{"compound": "single Mn atom on freestanding GaS monolayer with one S vacancy in the top S layer", "method": "r2SCAN+rVV10", "remark": "not checked against measurements; leaving the opening costs more", "barrier to pass through the sheet from its deepest site [eV]": 2.54}
{"compound": "one Re atom on free-standing pristine monolayer 1H-MoS2", "method": "RPBE on r2SCAN+rVV10 geometries", "remark": "not checked against measurements; the top is a crossing of two electronic states; assumes that the spin changes freely; a lower state that displaces an atom of the sheet isn't counted", "barrier to pass through the sheet from its deepest site [eV]": 2.71}
{"compound": "one Ru atom on a free-standing 1H-WS2 sheet with an isolated W vacancy", "method": "HSE06+rVV10 on r2SCAN+rVV10 geometries", "remark": "not checked against measurements; leaving the opening costs more", "barrier to pass through the sheet from its deepest site [eV]": 5.65}
{"compound": "one W atom on free-standing monolayer 1H-WS2 with O in place of one S of the upper face", "method": "HSE06+rVV10 on r2SCAN+rVV10 geometries", "remark": "not checked against measurements; assumes that the spin changes freely; a lower state that displaces an atom of the sheet isn't counted", "barrier to pass through the sheet from its deepest site [eV]": 3.53}
{"compound": "one Co atom on free-standing graphene with a divacancy whose 4 rim atoms each carry one H", "method": "HSE06+rVV10 on r2SCAN+rVV10 geometries", "remark": "not checked against measurements; assumes that the spin changes freely", "barrier to pass through the sheet from its deepest site [eV]": 1.18}
{"compound": "single Zr atom on freestanding graphene with a divacancy whose 4 edge carbons each bind a single H", "method": "r2SCAN+rVV10", "remark": "not checked against measurements; leaving the opening costs more; a lower state that displaces an atom of the sheet isn't counted", "barrier to pass through the sheet from its deepest site [eV]": 1.53}
{"compound": "Pt adatom on a free-standing 1H-MoTe2 monolayer with a V_Te2 column vacancy (top and bottom Te of the same column missing)", "method": "HSE06+rVV10 on r2SCAN+rVV10 geometries", "remark": "not checked against measurements; leaving the opening costs more", "barrier to pass through the sheet from its deepest site [eV]": 0.91}
{"compound": "Mo single atom on pristine 1H-phase WSe2 monolayer, free-standing", "method": "rev-vdW-DF2 on r2SCAN+rVV10 geometries", "remark": "not checked against measurements; assumes that the spin changes freely; a lower state that displaces an atom of the sheet isn't counted", "barrier to pass through the sheet from its deepest site [eV]": 1.04}
{"compound": "Ru adatom on a free-standing 1H-MoSe2 monolayer with two neighbouring V_Se2 column vacancies, top and bottom Se missing in each", "method": "r2SCAN+rVV10", "remark": "not checked against measurements; leaving the opening costs more", "barrier to pass through the sheet from its deepest site [eV]": 1.05}
{"compound": "single Ga atom on freestanding pristine monolayer PtSe2 in the 1T phase", "method": "HSE06+rVV10 on r2SCAN+rVV10 geometries", "remark": "not checked against measurements", "barrier to pass through the sheet from its deepest site [eV]": 2.40}
{"compound": "one Al atom on free-standing pristine monolayer 1H-WSe2, at 6% biaxial tension", "method": "rev-vdW-DF2 on r2SCAN+rVV10 geometries", "remark": "not checked against measurements", "barrier to pass through the sheet from its deepest site [eV]": 1.80}
{"compound": "single Ta atom on unsupported monolayer hexagonal BN with a six-atom ring hole passivated by 6 H, one per rim atom", "method": "HSE06+rVV10 on r2SCAN+rVV10 geometries", "remark": "not checked against measurements; leaving the opening costs more; a lower state that displaces an atom of the sheet isn't counted", "barrier to pass through the sheet from its deepest site [eV]": 0.25}